Simulation summary

Zr3GeO8 in Fmm2 by r²SCAN -> magnetization M 0.0 μB per atom
Sn2Pb2Au3Mn in P-3m1 by r²SCAN -> magnetization M 0.5 μB per atom
CrCuO4 in C2/c by r²SCAN+U+rVV10 -> magnetization M 0.0 μB per atom
Al3Co2La in Cmcm by r²SCAN -> magnetization M 0.0 μB per atom
PtMg2Ca2As3 in P6_3/mmc by r²SCAN -> magnetization M 0.0 μB per atom
MnLiO2 in P2_1/c by r²SCAN+U -> magnetization M 0.0 μB per atom
HfPdBa2O5 in P4/mmm by HSE -> magnetization M 0.0 μB per atom
PdNbTa6S in P4/nmm by rev-vdW-DF2 -> magnetization M 0.0 μB per atom
Sc4Zr2Ti3Al19 in Pmmm by r²SCAN -> magnetization M 0.0 μB per atom
Al32Fe15 in P4/mmm by r²SCAN (remark: the magnetic order is undecided) -> magnetization M 0.0 μB per atom
Sr5As3O12F apatite by r²SCAN -> magnetization M 0.0 μB per atom
Cd6Hg4GdLiTe6Se6 in P1 by r²SCAN+rVV10 (remark: the magnetic order is undecided) -> magnetization M 0.3 μB per atom
Ta3Zr3C in Fd-3m by GGA-PBEsol -> magnetization M 0.0 μB per atom
SnSi35C36 in P3m1 by HSE06+D3 -> magnetization M 0.0 μB per atom
Al4CuBiAg2O12 in Immm by HSE -> magnetization M 0.0 μB per atom
BiNi10Ta2Se3 in Amm2 by r²SCAN+rVV10 -> magnetization M 0.0 μB per atom
Al2Zn12Ni15As2 in R-3m by r²SCAN (remark: the magnetic order is undecided) -> magnetization M 0.1 μB per atom
AlCoTa in Imma by r²SCAN (remark: the magnetic order is undecided) -> magnetization M 0.5 μB per atom
Sr2NaAsO4 in Pmn2_1 by r²SCAN -> magnetization M 0.0 μB per atom
Cu2ScP2 in I4/mmm by r²SCAN -> magnetization M 0.0 μB per atom
Ba6Lu3MgHO9Br4 in Amm2 by HSEsol -> magnetization M 0.0 μB per atom
Ti4Co3CaO12 in Im-3 by r²SCAN+U (remark: the magnetic order is undecided) -> magnetization M 0.5 μB per atom
SnMgLi2Se4 in P2/m by r²SCAN+rVV10 -> magnetization M 0.0 μB per atom
monoclinic GaAlO3 in C2/m by r²SCAN -> magnetization M 0.0 μB per atom